Computed values

Compound  Symmetry  System  Theory  Remark  Result
F⁻-promoted Si–O bond hydrolysis of the SiO2 cluster model Si(OSiH3)(OH)2-OSiH3 in water  -  3 extra explicit H2O, [etchant] = 1 M, associative alternative to the lowest pathway found  PBE0-D3(BJ)/SMD//B3LYP-D4  this method missed its lab check  activation free energy at 25 °C (largest rise from the reactants or any earlier minimum) 73.5 kJ/mol
Ru (0001), bare  -  reaction MoCl5 → MoCl4* + Cl* at a full inhibitor layer of bis(dimethylamino)dimethylsilane (bound by SiMe2(NMe2)2 → SiC6H17N2* + ½ H2; 1.9 per nm²), in-plane cell area 1.57 nm²  r2SCAN+rVV10  an unconfirmed saddle; the inhibitors move aside, over an unknown barrier  QTAIM charge of the reacting Ru atom at the transition state 0.08 e; QTAIM charge of the reacting Mo atom at the transition state 1.36 e; QTAIM charge of the reacting Cl atom at the transition state -0.54 e
B20 ruthenium monosilicide  -  hydrogen interstitial (H_i), best-case growth conditions for incorporation, μ_H = -0.71 eV with the elemental standard state as zero  r2SCAN with HSE06 band edges + a hydrogenic model with r2SCAN's band mass  an unsure finite-size correction; not checked against measurements  charge-state 0 formation energy (EF at the VB maximum) 1.81 eV
wurtzite AlN  P63mc  interstitial P  r2SCAN with HSE06 band edges  a lower state may be missing  highest stable charge state 5 e; minimum stable charge q_min -1 e
the third transition state in the aqueous cleavage of the Si-N bond of SiH(NH2)2-NHSiH3 (a cluster model of hydrogen-rich nitride or polysilazane) by HF2⁻  -  3 further explicit waters, etchant at 1 mol/L, associative path; at this point: H transfer  ωB97M-V/SMD//B3LYP-D4  -  Wiberg bond order between the central Si and the leaving N 0.48; charge of the central Si in Knizia's intrinsic atomic orbital scheme 1.58 e; intrinsic atomic orbital (IAO) charge of the departing nitrogen -1.03 e
decomposition of surface-bound MoOCl4 to surface-bound MoCl4 and O on Mo(110) with 7.1 coadsorbed CH3 per nm²  -  slab cell with a surface area of 1.12 nm²  harmonic transition-state theory on r2SCAN+rVV10//rev-vdW-DF2  the same calculation in rev-vdW-DF2 missed its lab check on clean surfaces' barriers; the layer rearranges into a higher form than its reference, and a lower one may exist; the barrier may be too high, as the path starts above the reactants' lowest state; may be too fast, as any rise to the separated fragments isn't counted  200 °C forward rate constant, log10(k/s⁻¹) 3.8; 300 °C forward rate constant, log10(k/s⁻¹) 5.3; 400 °C forward rate constant, log10(k/s⁻¹) 6.4
gas-phase dissociation CrO2H(OiPr)⁺ (rearranged) → CrO2H + OiPr⁺ (rearranged)  -  -  ωB97M-V//ωB97X-D3(BJ)  not checked against measurements; the double hybrid and the other functionals disagree  energy change on dissociation at 0 K 1.80 eV
clean CuO(111) surface  -  reaction Cu(hfac)* + Hhfac(g) → Cu(hfac)2* + H* (on O) at a top Cu atom (originally bonded to 3 O), 1.39 nm² slab cell  r2SCAN+rVV10  not checked against measurements; a state may be metastable; crowded by its periodic images; r2SCAN+rVV10 distorts this crystal's cell  reaction energy of ligand uptake -1.36 eV
(C_O + H) near the a-SiO2/a-InGaZnO4 interface (model 2)  -  at a depth of 1.7 Å in amorphous SiO2 from interface 1  DFT-r2SCAN  one site in one model; not checked against measurements  ΔE_pass relative to H2 molecules, EF at mid-gap of a-InGaZnO4 (negative = exothermic) -1.51 eV
the gas-phase reaction SeH(NMe2) → Se + HNMe2  -  -  transition-state theory on r2SCAN-D4//PBE0-D3(BJ)  not checked against measurements; the saddle lies below the separated products; the products need a change of spin  log10 k∞ (s⁻¹) at 200 °C -1.2; log10 k∞ (s⁻¹) at 300 °C 1.3; log10 k∞ (s⁻¹) at 400 °C 3.0
gallium mononitride  -  nitrogen on the gallium site (N_Ga), charge -1, spin 1/2, about Cs symmetry, nucleus: Ga with 4 N at 1.92 to 1.99 Å, 2.75 Å from the atom with the most spin, mean of 2 alike  PBEsol on HSE06 geometries  -  nuclear quadrupole coupling constant (NQCC) of gallium-69 15.2 MHz; atomic spin population (Voronoi partitioning) 0.027 electrons
gallium monoarsenide  -  manganese-for-gallium substitution (Mn_Ga), charge state -1, 5 unpaired electrons, free-carrier scattering neglected, defect concentration 1 × 10²⁰ cm⁻³  HSE06 (partly with r2SCAN force constants) + T-matrix and Boltzmann transport  the same calculation in r2SCAN missed its lab check on dopants that give free carriers; the defect's scattering is probably a little low; leaves out scattering by the defect's spin or reorientation  mode-averaged phonon-defect scattering rate at ν = 0.5 THz 0.025 ns⁻¹; mode-averaged phonon-defect scattering rate at ν = 1 THz 0.50 ns⁻¹; mode-averaged phonon-defect scattering rate at ν = 1.5 THz 5.1 ns⁻¹; mode-averaged phonon-defect scattering rate at ν = 2 THz 46 ns⁻¹; mode-averaged phonon-defect scattering rate at ν = 3 THz 28 ns⁻¹; mode-averaged phonon-defect scattering rate at ν = 4 THz 2.3 ns⁻¹